At the DFT-HSE06 level, the (001) surface of YZr5Zn6 (space group Immm) (21.2 Å film) (remark: doubtful: it includes the strain energy of another functional's geometry) shows a surface energy σ of 1.83 J m-2.
According to HISS, neutral V(Si) (site 11 of 12) in ordered Ge₀.₂₅Si₀.₇₅ (space group Pm, #6) (32-atom cell) (remark: doubtful) has a net spin magnetization integrated over the cell of 0.250 μ_B and a largest on-site spin moment of 0.083 μ_B.
At the MS1 level, a neutral Hf vacancy (site 1 of 2) in Hf3Ta2C5 (space group C2/m) (30-atom cell) shows a density of states N(E) averaged over approximately E_F ± 0.4 eV of 0.175 states/eV per atom.
At the DFT-r2SCAN level, neutral V(Pd) (site 2 of 3) in Pd₅Ag (space group P4/mmm, #123) (54-atom cell) shows a density of states N(E) averaged over approximately E_F ± 0.4 eV of 1.379 states/eV per atom.
According to WC, the (11-20) facet of CoCu₃Al₆ (space group P3m1, #156) (4.1 Å film) has a calculated VBM–CBM gap of 0.00 eV.
At the DFT-PBEsol level, Ba substituting for Sr in SrPd4Ag (space group F-43m) (1 in 4) shows a substitution energy E_sub of 0.51 eV.
According to DFT-HSE06, the (010) surface of Sc3Cu (space group Immm) (4.8 Å film) has a calculated VBM–CBM gap of 0.00 eV.
According to LDA (VWN), TiCo₂Al₂ (space group I4/mmm, #139) has a density of states N(E) averaged over approximately E_F ± 0.4 eV of 1.041 states/eV per atom, a spin polarisation of the electronic states near the Fermi level of -31.15 % and a largest on-site spin moment of 1.288 μ_B.
At the DFT-HSE06 level, the (10-10) facet of SrAgCu₂Sb₂ (space group P-3m1, #164) (7.6 Å film) shows a work function of 4.84 eV.
According to DFT-PBEsol, ScMoCr₄ (space group F-43m, #216) has a density of states N(E) averaged over approximately E_F ± 0.4 eV of 0.784 states/eV per atom, a G_Hill of 80.17 GPa, a Hill-averaged Young's modulus of 214.5 GPa, an elastic constant C11 of 315.4 GPa, an elastic constant C12 of 173.0 GPa and an elastic constant C44 of 86.78 GPa.
At the DFT-PBEsol level, NaAg2InCl6 (space group R3) shows an elastic constant C13 of 26.57 GPa, an elastic constant C33 of 39.74 GPa, an elastic constant C44 of 7.69 GPa and a Poisson's ratio (Hill) of 0.394.
At the HSE12 level, the (1 0 0) facet of CaLa₂Ru (space group C2/m, #12) (6.3 Å film) shows an IP of 2.67 eV.